Simulation summary

crystal & system & method & remark & result \\
\hline
near-interfacial O_i defect in an a-Al2O3/a-InGa3Zn2O8 stack & 6.4 Å into the amorphous InGa3Zn2O8 from interface 2, bonded to 1 O at charge +2, bonded to 1 Ga + 2 In + 1 Zn at charge -2 & TASK & one site in one model; the glass itself may hold the carrier; the same calculation in HSE06 missed its lab check & +2/+1 CTL referenced to the VBM of amorphous InGa3Zn2O8 0.30 eV \\
V_O with 2 added H near the a-HfO2/a-InGa3Zn2O8 interface & d_int = 2.5 Å (in a-InGa3Zn2O8, from interface #1) & HISS & one site in one model; one charge is only metastable; the glass itself may hold the carrier; includes a wider rearrangement of the stack; the same calculation in HSE06 missed its lab check & +2/0 CTL referenced to the VBM of amorphous InGa3Zn2O8 4.27 eV \\